Computed values

Crystal	Space group	Case	Functional	Remark	Result
Au3Ag2	C2/m	+1.2% biaxial strain in the (001) plane	r²SCAN	-	lowest zone-centre optic mode frequency (negative when imaginary) 62.31 cm⁻¹
TiNbGe	Ima2	-	r²SCAN	-	resistivity ρ at 300 K 33.9 uOhm cm
triclinic InB₃AsPSb₂	P1	-	SOGGA11	-	formation energy 0.27 eV/atom
orthorhombic SnGe₅Si₂	Cmm2	-	DFT-LDA	without LO-TO splitting	maximum zone-center phonon frequency (no LO-TO splitting) 388 cm⁻¹